DFT results

PBEsol predicts that the band of the antisymmetric Si-C stretch of CH3 bonded to Si (mixed with the rock of CH3 bonded to Si; 5 modes per cell) on amorphous SiO2 with 2.1 OSiMe3 and 2.1 OH per nm² (1.5 nm² cell) (remark: such values missed their lab check in r2SCAN+rVV10; one small patch, and a learned potential made the glass; less sure, as it couples to atoms that were held) has an intensity-weighted harmonic frequency ΣI_iω_i/ΣI_i of 668 cm-1.